We ran WC on the (010) surface of HfZrO4 [Cmmm] (13.8 Å film) and found that its electron affinity χ is 3.9 eV. We ran DFT-PBE on the K2SnTe3 (001) surface [Cmce] (d_slab = 4.4 Å) and found that its electron affinity χ is 3.9 eV. When the CdZnO2 (010) surface [Pmc2_1] (d_slab = 6.1 Å) is calculated with DFT-PBE, the electron affinity χ is 4.9 eV. When the hexagonal antiperovskite Ba3NBi (10-10) surface (d_slab = 13.5 Å) is calculated with AM05, the electron affinity χ is 1.7 eV. When the (010) surface of TaNbO5 [P21/m] (5.7 Å film) is calculated with DFT-PBEsol, the electron affinity χ is 3.7 eV. We ran DFT (LDA) on the GeSi3 (11-20) surface [P3m1] (H-capped slab of thickness 7.7 Å) and found that its electron affinity χ is 3.4 eV. We ran DFT-PBEsol on the (11-20) surface of MgZnO2 [R3m] (6.5 Å film) and found that its electron affinity χ is 3.6 eV. When the Cd3S2Se (11-20) surface [P3m1] (d_slab = 4.3 Å) is calculated with DFT (LDA), the electron affinity χ is 4.1 eV. We ran TPSS on the Mg3ZnO4 (11-20) surface [P3m1] (d_slab = 4.8 Å) and found that its electron affinity χ is 2.7 eV. When a 2D form of HfSSe [P3m1] (2-layer-thick film) is calculated with DFT (LDA) (remark: doubtful), the electron affinity χ is 5.5 eV. Measurements on the (110) surface of GaAs (F-43m) find an electron affinity of 4.07 eV (single crystal, (110) face, photoelectric threshold minus gap). When the (110) surface of zinc-blende GaAs [F-43m] (10.2 Å film) is calculated with HSE06@PBE, the electron affinity χ is 3.9 eV. We ran DFT-PBEsol on the InGa2As3 (010) surface [Cmc2_1] (d_slab = 7.1 Å) and found that its electron affinity χ is 3.9 eV. When the tetragonal γ-lithium aluminate (001) surface (d_slab = 6.3 Å) is calculated with DFT-PBE, the electron affinity χ is 2.5 eV. When the InAlPAs (11-20) surface [R3m] (d_slab = 8.1 Å) is calculated with HSE06@PBE, the electron affinity χ is 3.8 eV. When the (010) surface of Sn3Ge3SeS2Te3 [Cm] (12.4 Å film) is calculated with DFT-PBEsol, the electron affinity χ is 4.1 eV. When the antifluorite dicalcium silicide (111) surface (d_slab = 8.3 Å) is calculated with r2SCAN+D3(BJ), the electron affinity χ is 1.8 eV. We ran HSE06@PBE on the BaSrF4 (100) surface [Pmn2_1] (d_slab = 6.0 Å) and found that its electron affinity χ is 1.1 eV. We ran DFT (LDA) on a sheet of CaHBr [P4/nmm] (2 layers) and found that its electron affinity χ is 3.0 eV. When the In2BAs3 (11-20) surface [P3m1] (d_slab = 8.1 Å) is calculated with PBE+D3(BJ), the electron affinity χ is 4.1 eV. When a (001)-oriented surface of BiAsO4 (bismuth arsenate) [I4_1/a] (d_slab = 8.7 Å) is calculated with BLYP, the electron affinity χ is 4.4 eV. We ran DFT-r2SCAN on a 2D form of BiSbSeTe2 [P2/m] (3-layer-thick film) and found that its electron affinity χ is 4.5 eV. We ran DFT-PBEsol on the NaAgCl2 (110) surface [P4/mmm] (d_slab = 8.3 Å) and found that its electron affinity χ is 3.7 eV. When the Al2AsSb (11-20) surface [P3m1] (d_slab = 8.4 Å) is calculated with rev-vdW-DF2, the electron affinity χ is 3.8 eV. When the B8 magnesium telluride (10-10) surface (d_slab = 14.5 Å) is calculated with DFT (LDA), the electron affinity χ is 5.1 eV. When the Sr2TiSnO6 (100) surface [I4/m] (d_slab = 11.3 Å) is calculated with WC, the electron affinity χ is 3.5 eV. We ran DFT-PBE on a (11-20)-oriented surface of CsBiF6 (cesium hexafluorobismuthate) [R-3] (d_slab = 8.0 Å) and found that its electron affinity χ is 6.5 eV. When a (110)-oriented surface of zircon (ZrSiO4) (d_slab = 9.4 Å) is calculated with DFT-PBEsol, the electron affinity χ is 3.6 eV. We ran DFT-PBE on the MgHf2O5 (010) surface [Cmcm] (d_slab = 10.4 Å) and found that its electron affinity χ is 3.5 eV. We ran HSE06@PBE on the alpha-bismuth oxide (010) surface (d_slab = 4.0 Å) and found that its electron affinity χ is 1.9 eV. Experiment gives Sb2Se3 (Pnma) an electron affinity of 4.15 eV. We ran HSE06@PBE on a 2D form of Sb2Se3 (antimony selenide) [Pnma] (2-layer-thick film) and found that its electron affinity χ is 4.0 eV. When a (010)-oriented surface of ZrTiO4 (zirconium titanate) [Pc] (d_slab = 9.8 Å) is calculated with DFT (LDA), the electron affinity χ is 4.3 eV. When the (100) surface of Cs2TiBrICl4 [I4mm] (3.7 Å film) is calculated with DFT-PBE, the electron affinity χ is 4.5 eV.